Crystal, Space group, Case, Functional, Remark, Result
orthorhombic Pd5Ag3Au4, Pmm2, -, r2SCAN meta-GGA, -, enthalpy of formation -0.12 eV atom⁻¹
rhombohedral NaSn4As3(10-11) surface, R-3m, -, r2SCAN meta-GGA, -, work function φ 4.15 eV
rhombohedral CoAuO2, R-3m, "wavelength: 530, thickness: 600, diameter: 10, bias: 0.5, gap: HSE06, bands: semilocal", "HSE06, with r²SCAN's spin-orbit correction", -, theoretical photodiode band gap 1.30 eV
rhombohedral K2Pd2Ge, R-3m, -, r2SCAN meta-GGA, -, volume 33.8 Å³ per atom
WRe9Ru2Os3, P-62m, -, "Meep, on r²SCAN", -, polarization extinction ratio (PER) of the wire grid at 248 nm 33.8 dB; wire grid polarizer transmission (248 nm) 57 %
hexagonal Re2B, P63/mmc, spin-orbit: if heavy, "Ziman's formula (on r²SCAN's electron-phonon coupling, with PBEsol's spin-orbit correction)", -, "d ln ρe-ph/dT at T = 300 K (r2SCAN, SOC-corrected where applicable) 0.396 % per K"
WPt2, Immm, (051) surface, r2SCAN meta-GGA, -, work function φ 5.35 eV
orthorhombic Rb3K3NaMg7H8F13, Pmm2, carriers: holes, HSE06 hybrid DFT, or more, largest principal hole effective mass (HSE06) 50 m₀
orthorhombic Be2NiO3, Cmc21, -, r2SCAN meta-GGA, -, phonon MFP at 50% of cumulative κL at 300 K from the Boltzmann transport equation with r2SCAN 87.0 nm; relative weight of four-phonon processes in the scattering of heat-conducting phonons at 300 K (r2SCAN Boltzmann transport) 12.3 %
tetragonal Na7Ca2Pd(102) surface, P4/mmm, -, r2SCAN meta-GGA, -, surface energy γ 0.35 J/m^2
tetragonal BaTi5N6, P4/nmm, -, r2SCAN meta-GGA, -, volume 11.9 Å³ per atom
cubic MgAl2, Fd-3m, -, r2SCAN meta-GGA, -, bulk modulus 69 GPa
tetragonal ZnGa2SiAs4, I-42m, -, HSE06 hybrid DFT, -, "theoretical smallest direct band-gap energy Eg,dir 1.68 eV; theoretical E_gap with SO coupling 1.59 eV"
monoclinic SnAs (tin arsenide), C2/m, -, r2SCAN meta-GGA, -, calculated density 5.53 g cm⁻³; E_compound − E_competing phases -19 meV/atom; cohesion energy 3.14 eV atom⁻¹
monoclinic ZnSn2Cl6, C2/c, -, r2SCAN meta-GGA, -, E_compound − E_competing phases 8 meV/atom
orthorhombic BeIrSbS2, Pca21, -, r²SCAN+rVV10, -, modulus of rigidity 82 GPa; Young's modulus (Y) 203 GPa